GLLB-SC predicts that a 2D sheet of SnSe$_{2}$ (tin selenide) (on the lattice of SnS2) has a calculated band gap of 1.20 eV.

As measured, CdSe (P63mc) has a band gap of 1.74 eV (α, 298 K). PBE gives wurtzite CdSe a calculated band gap of 0.67 eV.